Simulation summary

Q: What does r2SCAN+rVV10 on rev-vdW-DF2 geometries give for an ordered monolayer of the sulfonic acid C8H18O3S (R-SO3H → RSO3* + ½ H2, R = octyl) on unmodified nickel (111) (1-molecule cell, 3.21 molecules/nm²) (remark: not checked against measurements; uncertain by about 0.2 μB)?
A: The change in the ferromagnetic slab's spin moment on coating is 0.2 μB per molecule.